Simulation summary

Task: estimate the transition-state theory on rev-vdW-DF2//r2SCAN+rVV10 result for the reaction [C6H6N]* + InCp → C5H5* + [C6H6N]In (InCp = (cyclopentadienyl)indium) at a full inhibitor layer of aniline (bound by aniline → C6H6N* + ½ H2; 4.5 per nm²) on clean TiN(100) surface (surface cell area 1.78 nm², p = 10 Pa) (remark: not checked against measurements; from a constrained structure, not a true saddle; with estimated vibrations).
Answer: log10 of the reaction probability per collision (250 °C) -42.5

Task: estimate the transition-state theory on optB88-vdW//r2SCAN+rVV10 result for the reaction [C8H17O3P]H* + MoCl5 → [C8H17O3P]MoCl4* + HCl at a full inhibitor layer of octylphosphonic acid (bound by OctPO3H2 → PC8H18O3* + ½ H2; 5.9 per nm²) on bare Mo(110) slab (surface cell area 1.54 nm², p = 10 Pa) (remark: not checked against measurements; from a constrained structure, not a true saddle; with estimated vibrations).
Answer: log10 of the reaction probability per collision (400 °C) -58.5